Computed values

With r²SCAN, we obtain for Cu$_{3}$Ni$_{5}$ in I4/mmm a density of states N(E) averaged over approximately E$_{F}$ ± 0.2 eV of 0.928 states/eV per atom, a spin polarization near the Fermi level of -65.64 % and a largest atomic spin magnetic moment of 0.589 Bohr magnetons.

Calculations on AuSn$_{8}$Sb in C222 (+1.5% equibiaxial strain in (100)) with r²SCAN+rVV10 (remark: doubtful) yield a density of states N(E) averaged over approximately E$_{F}$ ± 0.2 eV of 0.500 states/eV per atom.

With PBE+D3(BJ), we obtain for CdZn$_{2}$As$_{2}$ in P$\bar{4}$2m (fixed CdZn$_{2}$P$_{2}$ cell) (remark: doubtful) a density of states N(E) averaged over approximately E$_{F}$ ± 0.2 eV of 0.118 states/eV per atom.

With PBE, we obtain for YCrAsS in P4/nmm a density of states N(E) averaged over approximately E$_{F}$ ± 0.2 eV of 0.250 states/eV per atom and a largest atomic spin magnetic moment of 2.905 Bohr magnetons.

Calculations on TaNb$_{2}$C$_{3}$ in P$\bar{3}$m1 (+1.6% equibiaxial strain in (0001)) with PBE yield a density of states N(E) averaged over approximately E$_{F}$ ± 0.2 eV of 0.355 states/eV per atom, an energy relative to the unstrained structure of 9.761 meV atom⁻¹ and an average in-plane normal stress (+ tensile, − compressive) of 8.911 GPa.

With PBE, we obtain for CaPd5 in P6/mmm a density of states N(E) averaged over approximately E$_{F}$ ± 0.2 eV of 0.935 states/eV per atom.

With PBE, we obtain for CSi$_{9}$ in Cm (uniaxial [001] strain of -3.6%, laterally clamped) (remark: doubtful) a density of states N(E) averaged over approximately E$_{F}$ ± 0.2 eV of 0.050 states/eV per atom.

With PBE, we obtain for AgCuS$_{2}$ in P2$_{1}$/c (-2.4% equibiaxial strain in (001)) a density of states N(E) averaged over approximately E$_{F}$ ± 0.2 eV of 0.398 states/eV per atom, an energy relative to the unstrained structure of 5.631 meV atom⁻¹ and an average in-plane normal stress (+ tensile, − compressive) of -1.851 GPa.

With PBE+D3, we obtain for Ca$_{2}$O in R$\bar{3}$m a density of states N(E) averaged over approximately E$_{F}$ ± 0.2 eV of 0.262 states/eV per atom and a mean Fermi speed of 2.450 10⁵ m/s.

Calculations on Ni$_{4}$Si$_{3}$Ge in Pm (-2.25% equibiaxial strain in (010)) with LDA yield a density of states N(E) averaged over approximately E$_{F}$ ± 0.2 eV of 0.264 states/eV per atom.

With PBEsol, we obtain for W$_{4}$CrN$_{5}$ in I4/m (P = 3 GPa) a density of states N(E) averaged over approximately E$_{F}$ ± 0.2 eV of 0.302 states/eV per atom, a spin polarization near the Fermi level of 21.38 % and a largest atomic spin magnetic moment of 2.763 Bohr magnetons.

Calculations on In4AlP2Sb3 in R3m with r²SCAN (remark: doubtful) yield a density of states N(E) averaged over approximately E$_{F}$ ± 0.2 eV of 0.020 states/eV per atom.